Calculated properties

With r2SCAN meta-GGA, we obtain for the Mo$_3$Nb–amorphous silica interface (remark: a learned potential made the glass) an unrelaxed work of separation of 1.837 J/m^2.
Calculations on a Ba$_\text{Sc}$ center in Ba$_2$ScO$_3$F in I4mm (optimal growth conditions for forming the defect) with r2SCAN with HSE06 band edges (remark: further charges may be stable) yield a formation energy in the 0 charge state with the Fermi level at the valence band maximum of 3.23 eV and a formation energy in the -1 charge state with the Fermi level at the valence band maximum of 4.59 eV.
With r2SCAN meta-GGA, we obtain for Sc$_2$AuAl in P4/mmm a magnitude of the Au quadrupole coupling constant of 10.0 MHz and a frequency of the uppermost Au NQR line of 5.01 MHz.
With r2SCAN+rVV10 and r2SCAN, we obtain for MgAl2TeSe3 in P1 a m$_{pol}$ (holes) of 1.6 m₀.
Calculations on Na$_2$IrO$_3$ in C2/m with r2SCAN meta-GGA yield an abs(m$_{spin}$) on Ir (SOC) of 0.34 μB.
With r2SCAN + spin-orbit coupling, we obtain for Fe$_5$Pt$_6$Cu in Cmmm a MAE density of 4.38 MJ/m³, a magnetic anisotropy energy (MAE) of 0.91 meV per magnetic atom, a magnetocrystalline anisotropy field μ₀H_A of 8.4 T, a hardness parameter κ of 1.79 and a theoretical maximum energy product of 342 kJ/m³.
Calculations on BiCrAsO6 in C2 with r2SCAN + spin-orbit coupling yield a μ$_{orb}$ of Cr (spins ∥ [0.71 0.26 1]) of -0.035 μB and a μ$_{orb}$ of Cr (spins ∥ [−0.30 1 −0.57]) of -0.031 μB.
Calculations on V5FeRu4 in P4/mmm with r2SCAN + spin-orbit coupling yield a MAE density of -0.036 MJ/m³ and a magnetic anisotropy energy (MAE) of -0.0049 meV per magnetic atom.
With HSE06 hybrid DFT, we obtain for Sr5As3 in P63/mcm a calculated minimum vertical gap between the valence and conduction bands of 0.98 eV.
With r2SCAN+rVV10, we obtain for the 197Au Mössbauer effect in Au$_2$Sb$_3$Xe$_2$F$_{19}$ in P$\bar{1}$ a nuclear quadrupole splitting of Au of 2.38 mm/s, an Au-site V$_{zz}$ of 19.8 ×10²¹ V/m² and a η of the EFG at Au of 0.92.
With r2SCAN meta-GGA, we obtain for La$_4$GaN$_2$ in Cmcm a ρ × λ (worst axis) of 60.8 ×10⁻¹⁶ Ω m².
Calculations on FeTi$_5$N$_6$ in C2/m with r2SCAN + spin-orbit coupling yield a m$_{orb}$(Fe) for M ∥ b of 0.045 μB and a μ$_{orb}$ of Fe (spins ∥ [1 0 0.93]) of 0.044 μB.
With r2SCAN meta-GGA, we obtain for PdAuBi$_2$ in P$\bar{3}$m1 a magnitude of the Au quadrupole coupling constant of 234 MHz, a frequency of the uppermost Au NQR line of 117 MHz, a Bi-site V$_{zz}$ of 0.74 ×10²¹ V/m², a magnitude of the Bi quadrupole coupling constant of 7.53 MHz and a frequency of the uppermost Bi NQR line of 1.25 MHz.
Calculations on Ti$_2$NiIrCu$_2$Ga$_2$ in P$\bar{4}$m2 with r2SCAN meta-GGA yield an Ir-site V$_{zz}$ of 0.49 ×10²¹ V/m², a η of the EFG at Ir of 0.00, a magnitude of the Ir quadrupole coupling constant of 9.76 MHz and a frequency of the uppermost Ir NQR line of 4.88 MHz.
Calculations on a H$_\text{i}$ center in Ba$_2$VN$_3$ in Cmce with DD-RSH-CAM yield a trap depth E$_c$ − E$_t$ (+/0) of 0.75 eV, a trap level E$_t$ − E$_v$ (0/-) of 2.25 eV and a trap depth E$_c$ − E$_t$ (0/-) of 0.59 eV.
With r2SCAN + spin-orbit coupling, we obtain for MoFeNiIr in I$\bar{4}$m2 a Ni orbital moment for magnetization along [110] of 0.007 μB and an Ir orbital moment for magnetization along [110] of 0.016 μB.
Calculations on ScZr$_3$Ti$_2$ in P$\bar{6}$2m with r2SCAN + spin-orbit coupling yield a MAE density of -0.070 MJ/m³ and a magnetic anisotropy energy (MAE) of -0.029 meV per magnetic atom.
Calculations on BaSeO$_4$ in P2$_1$/c (at a temperature of 300 K) with r2SCAN meta-GGA yield a 50% quantile of the κ$_L$-weighted phonon frequency distribution for a 100 nm grain size of 52 1/cm.
Calculations on the 193Ir Mössbauer effect in Ba$_3$NiRuIrO$_9$ in P$\bar{3}$m1 with r2SCAN meta-GGA yield a nuclear quadrupole splitting of Ir of 1.63 mm/s, an Ir-site V$_{zz}$ of 10.6 ×10²¹ V/m² and a η of the EFG at Ir of 0.00.
Calculations on Y$_2$ZrRhPt$_2$Zn$_3$ in Amm2 with r2SCAN meta-GGA yield an Y-site V$_{zz}$ of -1.86 ×10²¹ V/m².
With r2SCAN meta-GGA, we obtain for CoAuZn6 in #2 a formation energy per atom of 0.0 eV/atom.
Calculations on Ba$_2$HgPuS$_5$ in Cc with r2SCAN+rVV10 yield a Ba 5p electron count per atom (filled states) of 6.0, a mean energy of the filled barium 5p states measured from the valence band edge of -12.06 eV, a Hg 5d electron count per atom (filled states) of 9.9, a mean energy of the filled mercury 5d states measured from the valence band edge of -6.42 eV, a Pu 6d electron count per atom (filled states) of 2.4 and a Pu 5f electron count per atom (filled states) of 5.0.
Calculations on vanadium incorporated on the Y sublattice in Rb$_2$TbYO$_4$ in P$\bar{3}$m1 (optimal growth conditions for forming the defect) with r2SCAN with HSE06 band edges yield a formation energy with the Fermi level at midgap of 2.29 eV.
Calculations on the 193Ir Mössbauer effect in Y$_3$RhIr$_2$ZnSn$_2$ in Amm2 with r2SCAN meta-GGA yield a nuclear quadrupole splitting of Ir of 5.50 mm/s, an Ir-site V$_{zz}$ of 34.1 ×10²¹ V/m² and a η of the EFG at Ir of 0.53.